DFT results

We ran PBEsol on RuCuGa2 (110) (P4/mmm) (film 8.8 angstroms in thickness) and found that its computed band gap E_g is 0.00 eV.